{"formula": "bare SnO2 rutile (110)", "case": "etch step CH3F(g) → CH3 (on 1 O) + F (on 1 Sn) (CH3F breaking its C-F bond), computational cell spanning 1.29 nm² in the surface plane", "xc": "r2SCAN+rVV10", "remark": "sensitive to the slab's thickness; charges from the smooth valence density", "atoms-in-molecules charge on the reacting tin atom in the transition structure [e]": 2.60, "atoms-in-molecules charge on the reacting oxygen atom in the transition structure [e]": -1.16, "atoms-in-molecules charge on the reacting carbon atom in the transition structure [e]": -0.01, "atoms-in-molecules charge on the reacting fluorine atom in the transition structure [e]": -0.69}